Computed values

- hydroxylated (001) face of anatase-phase TiO2 bearing 4.7 terminal OH groups per square nanometer, surface Ti atom (bonded to 5 O, and to Cl of the adsorbate; 1.6 Å below the adsorbate-free surface's top heavy atom; one of 2 alike) beside intact adsorbed Si(nPr)Cl3, coverage 0.78 per nm²: r2SCAN on r2SCAN+rVV10 geometries (remark: the real surface's full reconstruction is left out) ground-state Bader charge of Ti 2.29 e, atoms-in-molecules (AIM) charge on Ti with the core vacancy present and its charge counted 2.07 e, full span of initial-state Ti 2p3/2 XPS shifts within the set of like atoms (highest − lowest) 0.33 eV
- clean C54-TiSi2(001), surface Ti atom (bonded to 8 Si, and to F of the adsorbate; 0.2 Å above the adsorbate-free surface's top heavy atom) beside reacted CF (split into C (on Si and Ti) and F (on Ti)), coverage 0.64 per nm²: r2SCAN on r2SCAN+rVV10 geometries (remark: the thin slab distorts; the surface is metastable, as it has a lower form; other products may be lower) ground-state Bader charge of Ti 1.51 e, atoms-in-molecules (AIM) charge on Ti with the core vacancy present and its charge counted 1.09 e